Relaxed structures from a DFT study of Fe on B's site at the B core of the 90° Shockley partial in BAs (F-43m)

They can include metastable forms and reference structures, such as a clean host or a free molecule. Learned potentials proposed many of the starting structures, and made any amorphous part.

The defect in the dipole's cell (As288B287Fe, charge +1, net moment 2 μB), relaxed in r2SCAN:
576
Lattice="16.5858 -16.6472 0.0114 18.557 16.6472 -0.0169 0 0 13.5337" pbc="T T T"
As 17.329 -14.204 0.029
B 19.24 -13.493 0.032
As 13.286 -11.442 0.019
As 19.152 -11.423 0.022
B 15.239 -10.739 0.021
B 21.068 -10.702 0.018
As 9.282 -8.678 0.019
As 15.205 -8.658 0.013
As 21.04 -8.648 0.012
B 11.256 -7.963 0.004
B 17.162 -7.967 0.013
As 17.182 -5.891 0.009
As 22.988 -5.915 0.004
B 24.934 -5.261 0.02
B 7.271 -5.159 0.013
B 13.268 -5.183 0.002
B 19.145 -5.202 0.007
As 24.967 -3.209 0.029
As 7.212 -3.058 0.008
As 19.228 -3.129 0.004
B 3.222 -2.426 0.03
B 15.361 -2.419 0.001
B 21.199 -2.448 -0.002
As 15.578 -0.344 0.003
B 0.992 0.356 0.039
B 17.563 0.353 -0.002
As 17.792 2.424 0.001
As 29.997 2.376 0.018
As 6.478 2.496 0.016
B 25.824 3.015 0.035
B 19.783 3.12 0.001
B 31.938 3.128 0.014
As 25.849 5.135 0.016
As 14.068 5.221 -0.003
As 19.889 5.195 0.003
B 27.84 5.846 0.006
B 16.016 5.897 -0.002
B 21.874 5.878 0.007
As 10.251 7.973 -0.005
As 16.05 7.96 0.003
As 21.908 7.966 0.006
B 12.19 8.633 0.013
B 17.993 8.658 0.001
B 23.88 8.66 0.012
As 12.183 10.674 0.031
As 17.977 10.73 0.002
As 23.867 10.761 0.006
B 14.105 11.371 -0.004
B 19.916 11.433 0.003
As 19.842 13.51 0.005
B 15.943 14.178 -0.005
B 26.908 -2.584 0.109
As 3.001 -0.336 0.076
B 6.815 0.424 0.089
As 27.215 -0.589 0.411
Fe 10.229 0.567 1.123
As 29.491 -0.558 1.546
As 10.296 -3.005 1.606
As 14.409 -14.215 1.714
B 16.334 -13.501 1.718
As 16.237 -11.429 1.711
As 22.036 -11.393 1.703
B 12.256 -10.783 1.709
B 18.172 -10.731 1.711
As 12.237 -8.672 1.701
As 18.138 -8.66 1.704
As 23.93 -8.646 1.684
B 8.291 -7.964 1.711
B 14.213 -7.972 1.706
B 20.079 -7.961 1.703
B 25.875 -8.006 1.696
As 25.875 -5.976 1.705
As 14.233 -5.879 1.702
As 20.097 -5.898 1.699
As 8.29 -5.839 1.702
B 16.215 -5.197 1.701
B 22.046 -5.218 1.696
B 10.277 -5.126 1.657
As 22.114 -3.151 1.695
As 4.253 -3.096 1.722
As 16.299 -3.117 1.699
B 29.704 -2.584 1.697
B 24.066 -2.491 1.712
B 6.216 -2.355 1.735
B 12.368 -2.389 1.671
B 18.288 -2.427 1.694
As 18.485 -0.354 1.682
As 24.24 -0.408 1.679
As 12.654 -0.325 1.715
B 20.486 0.343 1.661
B 33.233 0.347 1.687
B 14.66 0.378 1.691
As 14.881 2.444 1.691
As 20.743 2.412 1.685
As 3.639 2.456 1.718
As 9.22 2.618 1.654
B 28.872 2.982 1.705
B 16.855 3.125 1.691
B 22.78 3.077 1.689
B 5.514 3.199 1.706
B 11.144 3.244 1.686
As 28.828 5.12 1.697
As 16.96 5.197 1.692
As 22.858 5.168 1.695
As 11.194 5.28 1.685
B 24.859 5.834 1.717
B 13.133 5.918 1.694
B 18.925 5.891 1.693
B 7.359 5.97 1.658
As 13.153 7.962 1.703
As 18.965 7.968 1.694
As 24.878 7.955 1.704
B 15.086 8.649 1.695
B 20.925 8.664 1.696
As 15.072 10.707 1.696
As 20.913 10.749 1.696
B 16.994 11.416 1.693
B 22.87 11.461 1.699
As 16.921 13.484 1.688
B 18.832 14.199 1.694
As 18.62 16.29 1.702
B 27.805 -5.322 1.754
As 27.801 -3.294 1.798
B 3.985 0.381 1.774
As 26.739 2.314 1.775
As 6.077 -0.253 1.88
B 26.195 0.284 1.937
B 9.375 -2.326 3.323
As 32.28 -0.385 3.346
As 9.755 -0.253 3.265
B 23.305 0.305 3.341
B 30.237 0.309 3.318
B 8.307 3.334 3.334
As 17.331 -14.204 3.409
B 19.239 -13.49 3.416
As 13.282 -11.45 3.399
As 19.15 -11.424 3.404
B 15.236 -10.745 3.399
B 21.068 -10.717 3.401
As 9.279 -8.683 3.4
As 15.204 -8.664 3.395
As 21.037 -8.662 3.393
B 11.25 -7.956 3.388
B 17.162 -7.97 3.394
B 22.968 -7.978 3.382
As 17.183 -5.895 3.389
As 22.973 -5.94 3.386
As 11.257 -5.838 3.373
B 24.916 -5.318 3.39
B 13.253 -5.168 3.394
B 19.144 -5.203 3.388
B 7.306 -5.117 3.405
As 24.931 -3.299 3.395
As 30.643 -3.211 3.408
As 13.309 -3.075 3.399
As 19.226 -3.132 3.383
As 7.285 -2.982 3.408
B 3.202 -2.431 3.405
B 15.336 -2.411 3.389
B 21.189 -2.445 3.381
As 21.353 -0.37 3.364
As 2.981 -0.339 3.42
As 15.53 -0.336 3.411
B 1 0.357 3.394
B 11.742 0.41 3.426
B 17.554 0.354 3.387
As 17.792 2.424 3.381
As 23.715 2.364 3.411
As 29.966 2.383 3.378
As 12.019 2.483 3.385
As 6.445 2.567 3.429
B 13.971 3.143 3.388
B 19.787 3.116 3.378
B 31.926 3.116 3.38
As 25.843 5.128 3.434
As 14.06 5.207 3.387
As 19.892 5.195 3.382
As 8.312 5.339 3.351
B 27.839 5.837 3.397
B 16.01 5.889 3.384
B 21.878 5.878 3.385
B 10.247 5.96 3.376
As 10.253 7.99 3.386
As 16.046 7.953 3.385
As 21.913 7.971 3.385
B 12.194 8.635 3.4
B 17.989 8.654 3.386
B 23.89 8.672 3.391
As 12.19 10.668 3.42
As 17.973 10.726 3.384
As 23.885 10.783 3.388
B 14.103 11.381 3.395
B 19.91 11.428 3.385
As 19.832 13.503 3.383
B 15.941 14.179 3.378
B 26.828 -2.595 3.506
B 25.814 3.008 3.476
B 6.913 0.579 3.749
As 26.517 -0.592 3.81
B 8.524 0.588 4.553
As 24.228 -0.565 4.925
B 33.223 0.345 5.049
As 9.172 2.546 4.981
As 14.392 -14.219 5.092
B 16.324 -13.508 5.099
As 16.231 -11.435 5.094
As 22.027 -11.38 5.106
B 12.281 -10.752 5.09
B 18.167 -10.735 5.094
As 12.253 -8.658 5.08
As 18.133 -8.665 5.088
As 23.929 -8.636 5.078
B 8.288 -7.971 5.094
B 14.222 -7.965 5.084
B 20.072 -7.97 5.084
B 25.872 -7.988 5.088
As 25.875 -5.957 5.095
As 14.241 -5.879 5.078
As 20.088 -5.911 5.08
As 8.288 -5.849 5.092
B 27.81 -5.306 5.123
B 16.221 -5.195 5.078
B 22.032 -5.24 5.076
B 10.274 -5.137 5.075
As 22.084 -3.192 5.073
As 4.22 -3.123 5.093
As 16.307 -3.118 5.073
As 10.289 -3.018 5.062
B 24.025 -2.578 5.071
B 29.663 -2.507 5.088
B 6.152 -2.369 5.097
B 12.337 -2.353 5.11
B 18.294 -2.425 5.072
As 18.489 -0.352 5.073
As 29.482 -0.413 5.057
B 20.472 0.348 5.06
B 3.833 0.374 5.136
B 14.578 0.372 5.124
As 14.885 2.439 5.083
As 20.729 2.418 5.075
As 3.624 2.463 5.104
B 16.858 3.122 5.074
B 22.749 3.098 5.08
B 28.954 3.086 5.097
B 5.502 3.222 5.117
B 11.117 3.185 5.07
As 11.172 5.241 5.067
As 16.962 5.196 5.076
As 22.847 5.181 5.082
As 28.879 5.173 5.084
B 13.118 5.902 5.08
B 18.926 5.887 5.075
B 24.845 5.856 5.101
B 7.356 5.978 5.058
As 13.147 7.951 5.087
As 18.964 7.963 5.076
As 24.871 7.963 5.088
B 15.085 8.637 5.078
B 20.922 8.655 5.078
As 15.075 10.692 5.077
As 20.905 10.738 5.077
B 16.994 11.416 5.076
B 22.855 11.442 5.079
As 16.925 13.488 5.072
B 18.839 14.2 5.075
As 18.633 16.291 5.064
As 27.8 -3.275 5.159
As 5.78 -0.286 5.202
As 12.501 -0.263 5.218
As 26.987 2.348 5.165
B 27.531 0.306 5.326
As 8.637 -0.259 6.489
B 9.128 -2.327 6.68
As 21.434 -0.378 6.718
B 23.485 0.306 6.695
B 30.416 0.305 6.718
As 23.754 2.373 6.741
B 8.331 3.273 6.699
As 8.313 5.298 6.737
As 17.321 -14.205 6.797
B 19.23 -13.493 6.801
As 13.287 -11.444 6.785
As 19.147 -11.421 6.79
B 15.239 -10.741 6.786
B 21.061 -10.696 6.788
As 9.282 -8.681 6.786
As 15.206 -8.661 6.778
As 21.037 -8.644 6.78
B 11.257 -7.969 6.77
B 17.163 -7.968 6.778
B 22.972 -7.953 6.769
As 11.275 -5.863 6.753
As 17.184 -5.892 6.772
As 22.986 -5.909 6.773
B 24.934 -5.259 6.786
B 7.255 -5.172 6.783
B 13.268 -5.181 6.768
B 19.146 -5.202 6.771
As 24.967 -3.208 6.795
As 30.645 -3.225 6.763
As 7.184 -3.081 6.781
As 13.349 -3.094 6.762
As 19.23 -3.129 6.766
B 3.211 -2.429 6.799
B 15.362 -2.417 6.763
B 21.2 -2.448 6.761
As 32.359 -0.377 6.752
As 2.976 -0.339 6.844
As 15.583 -0.343 6.766
B 0.979 0.355 6.806
B 17.565 0.352 6.755
As 17.795 2.424 6.766
As 29.998 2.375 6.785
As 6.477 2.496 6.795
As 12.063 2.557 6.786
B 25.824 3.015 6.801
B 19.784 3.119 6.766
B 31.938 3.127 6.78
B 14 3.179 6.767
As 25.848 5.133 6.783
As 14.076 5.229 6.771
As 19.889 5.194 6.769
B 27.84 5.844 6.773
B 16.02 5.904 6.768
B 21.872 5.876 6.774
B 10.244 5.952 6.756
As 10.25 7.981 6.762
As 16.053 7.964 6.771
As 21.905 7.961 6.773
B 12.19 8.639 6.781
B 17.994 8.66 6.768
B 23.874 8.654 6.779
As 12.184 10.677 6.798
As 17.976 10.73 6.769
As 23.857 10.75 6.774
B 14.106 11.373 6.762
B 19.913 11.432 6.77
As 19.836 13.508 6.773
B 15.944 14.179 6.762
B 26.909 -2.583 6.875
B 6.707 0.399 6.884
B 11.599 0.574 7.035
As 27.216 -0.588 7.178
B 9.956 0.572 7.771
As 29.493 -0.557 8.313
As 9.325 2.548 8.313
B 10.284 -5.13 8.416
As 10.31 -3.013 8.357
B 12.395 -2.359 8.432
As 18.501 -0.354 8.437
As 24.239 -0.408 8.446
B 20.495 0.343 8.422
As 20.747 2.412 8.45
B 11.177 3.311 8.445
B 7.353 5.978 8.423
As 14.407 -14.215 8.482
B 16.331 -13.501 8.487
As 16.236 -11.429 8.479
As 22.031 -11.389 8.469
B 12.257 -10.785 8.476
B 18.17 -10.73 8.479
As 12.239 -8.675 8.467
As 18.137 -8.659 8.471
As 23.928 -8.641 8.452
B 8.292 -7.965 8.478
B 14.215 -7.976 8.469
B 20.077 -7.959 8.471
B 25.872 -8 8.463
As 25.874 -5.973 8.472
As 14.238 -5.885 8.462
As 20.096 -5.896 8.466
As 8.293 -5.839 8.467
B 27.805 -5.32 8.521
B 16.22 -5.2 8.463
B 22.045 -5.215 8.465
As 4.24 -3.105 8.492
As 16.308 -3.121 8.458
As 22.113 -3.15 8.462
B 29.704 -2.583 8.464
B 24.066 -2.491 8.479
B 6.193 -2.364 8.508
B 18.295 -2.428 8.456
As 12.744 -0.286 8.485
B 33.232 0.347 8.457
B 3.944 0.378 8.548
B 14.71 0.366 8.465
As 26.738 2.314 8.542
As 14.905 2.442 8.456
As 3.629 2.457 8.484
B 28.872 2.982 8.473
B 16.867 3.128 8.458
B 22.782 3.077 8.455
B 5.502 3.204 8.467
As 28.828 5.119 8.464
As 16.966 5.199 8.459
As 22.859 5.168 8.462
As 11.203 5.314 8.459
B 24.86 5.834 8.484
B 13.141 5.938 8.461
B 18.928 5.892 8.46
As 13.16 7.973 8.47
As 18.966 7.968 8.461
As 24.878 7.955 8.471
B 15.09 8.657 8.463
B 20.924 8.663 8.463
As 15.074 10.711 8.464
As 20.91 10.746 8.464
B 16.995 11.418 8.461
B 22.863 11.456 8.467
As 16.921 13.486 8.457
B 18.831 14.2 8.463
As 18.618 16.291 8.474
As 27.801 -3.293 8.565
As 5.996 -0.267 8.653
B 26.194 0.284 8.704
As 9.875 -0.237 9.772
B 8.335 3.289 10.028
As 11.264 -5.839 10.133
As 13.335 -3.088 10.142
B 21.189 -2.444 10.15
B 9.418 -2.296 10.054
As 21.353 -0.369 10.132
As 32.279 -0.385 10.115
B 23.305 0.306 10.108
B 30.237 0.31 10.086
B 17.596 0.352 10.149
As 17.805 2.426 10.148
As 29.966 2.384 10.146
As 12.034 2.485 10.119
B 13.981 3.146 10.144
B 19.794 3.118 10.146
B 31.925 3.117 10.149
As 14.066 5.21 10.148
As 19.896 5.197 10.149
As 8.324 5.308 10.088
B 16.014 5.892 10.15
B 10.244 5.975 10.139
B 15.94 14.18 10.146
As 17.329 -14.204 10.18
B 19.237 -13.489 10.183
As 13.282 -11.45 10.167
As 19.149 -11.424 10.172
B 15.236 -10.745 10.168
B 21.067 -10.716 10.166
As 9.281 -8.682 10.167
As 15.205 -8.664 10.162
As 21.036 -8.661 10.161
B 11.253 -7.957 10.154
B 17.162 -7.97 10.162
B 22.968 -7.979 10.15
As 17.184 -5.895 10.156
As 22.973 -5.94 10.156
B 24.915 -5.317 10.159
B 13.264 -5.175 10.15
B 19.144 -5.202 10.156
B 7.313 -5.107 10.167
As 24.93 -3.298 10.163
As 30.643 -3.21 10.176
As 19.227 -3.131 10.15
As 7.305 -2.968 10.164
B 3.2 -2.431 10.177
B 15.362 -2.415 10.15
As 2.974 -0.339 10.202
As 15.608 -0.342 10.157
B 0.996 0.358 10.172
B 11.821 0.403 10.152
As 23.715 2.365 10.178
As 6.456 2.564 10.165
B 25.814 3.008 10.244
As 25.843 5.128 10.201
B 27.84 5.838 10.164
B 21.881 5.88 10.152
As 10.25 7.997 10.154
As 16.048 7.956 10.152
As 21.916 7.973 10.152
B 12.194 8.638 10.166
B 17.99 8.655 10.153
B 23.892 8.675 10.158
As 12.19 10.67 10.188
As 17.974 10.727 10.152
As 23.89 10.788 10.154
B 14.103 11.382 10.163
B 19.91 11.428 10.154
As 19.831 13.503 10.153
B 26.827 -2.595 10.273
B 6.91 0.564 10.432
As 26.516 -0.592 10.577
B 8.559 0.556 11.085
As 24.227 -0.564 11.693
As 9.174 2.521 11.697
As 12.253 -8.655 11.848
As 23.936 -8.652 11.84
As 14.243 -5.879 11.844
As 20.087 -5.911 11.849
B 16.222 -5.196 11.847
B 22.031 -5.24 11.845
B 10.286 -5.125 11.831
As 22.083 -3.191 11.843
As 16.311 -3.12 11.843
As 10.32 -3.003 11.797
B 24.024 -2.578 11.839
B 12.381 -2.378 11.848
B 18.297 -2.425 11.844
As 18.498 -0.352 11.848
As 29.481 -0.413 11.824
As 12.658 -0.31 11.848
B 20.477 0.349 11.834
B 33.221 0.346 11.82
B 14.668 0.362 11.845
As 14.894 2.437 11.837
As 20.732 2.42 11.845
B 16.864 3.124 11.84
B 22.75 3.099 11.848
B 11.107 3.183 11.789
As 11.169 5.241 11.82
As 16.965 5.197 11.841
As 22.849 5.183 11.849
B 13.116 5.899 11.839
B 18.929 5.889 11.842
B 7.367 5.953 11.807
As 18.966 7.965 11.843
B 15.084 8.636 11.843
B 20.925 8.659 11.845
As 15.075 10.691 11.845
As 20.909 10.741 11.844
B 16.993 11.415 11.843
B 22.862 11.448 11.845
As 16.925 13.488 11.84
B 18.839 14.2 11.845
As 18.631 16.291 11.837
As 14.393 -14.218 11.861
B 16.325 -13.507 11.868
As 16.232 -11.433 11.863
As 22.033 -11.385 11.865
B 12.281 -10.75 11.858
B 18.168 -10.735 11.863
As 18.133 -8.665 11.856
B 8.292 -7.964 11.859
B 14.223 -7.964 11.851
B 20.073 -7.97 11.852
B 25.873 -7.989 11.857
As 25.874 -5.958 11.865
As 8.298 -5.839 11.854
B 27.809 -5.307 11.891
As 27.799 -3.276 11.927
As 4.233 -3.116 11.859
B 29.662 -2.508 11.855
B 6.173 -2.361 11.858
B 3.865 0.378 11.906
As 26.987 2.348 11.932
As 3.634 2.463 11.865
B 28.954 3.086 11.865
B 5.515 3.219 11.864
As 28.879 5.174 11.852
B 24.847 5.859 11.868
As 13.146 7.949 11.852
As 24.875 7.968 11.854
As 5.835 -0.278 11.956
B 27.53 0.306 12.094
As 8.775 -0.237 13.05
B 9.179 -2.315 13.43
B 22.976 -7.963 13.531
As 11.272 -5.853 13.52
As 30.644 -3.227 13.53
As 13.35 -3.101 13.529
As 21.432 -0.378 13.491
As 32.356 -0.378 13.52
B 23.485 0.306 13.465
B 30.414 0.304 13.485
B 11.831 0.494 13.492
As 23.754 2.374 13.51
As 12.032 2.529 13.496
B 8.334 3.243 13.451
B 13.99 3.167 13.526
As 8.322 5.284 13.499
B 10.248 5.939 13.518
